The reaction Br* + H* → HBr(g) (recombinative desorption) at two neighbouring atoms of a step's edge (Ge-Br and Ge-H) on Si(001)-(2×1):H surface with SB steps of the nonrebonded type, bare only at the reaction site (4.73 nm² simulation cell) was studied in r2SCAN+rVV10 (remark: the saddle may be that of another motion), where its d(Br–H) at the TS (bond formed) equals 1.52 Å, its d(Ge–H) at the TS (bond cleaved) equals 2.09 Å, its d(Ge–Br) at the TS (bond cleaved) equals 5.85 Å and its lower bound on the TS imaginary frequency equals 12 cm⁻¹.

The reaction Br* + H* → HBr(g) (recombinative desorption) at neighbouring atoms of two dimers in one row (Si-Br and Si-H) on otherwise H-passivated Si(001)-2×1 surface (2.36 nm² simulation cell) was studied in r2SCAN+rVV10, where its d(Br–H) at the TS (bond formed) equals 1.70 Å, its d(Si–H) at the TS (bond cleaved) equals 1.73 Å, its d(Si–Br) at the TS (bond cleaved) equals 4.03 Å and its lower bound on the TS imaginary frequency equals 140 cm⁻¹.

The reaction Br* + H* → HBr(g) (recombinative desorption) at two bonded surface atoms (Ge-Br and Ge-H) on otherwise H-covered Ge(110) (1.36 nm² cell) was studied in r2SCAN+rVV10, where its d(Br–H) at the TS (bond formed) equals 1.49 Å, its d(Ge–H) at the TS (bond cleaved) equals 2.29 Å, its d(Ge–Br) at the TS (bond cleaved) equals 2.93 Å and its lower bound on the TS imaginary frequency equals 45 cm⁻¹.

Within r2SCAN+rVV10, the etch step HBr(g) → Br (on 1 Si) + H (on 1 N) (HBr splitting its H-Br bond, starting over Si and N) on bare (10-10) surface of β-Si3N4 (lateral cell size: 1.32 nm²) is found to have a scissile Br–H bond length in the transition structure of 1.52 Å and a TS imaginary frequency (lower bound) of 541 cm⁻¹.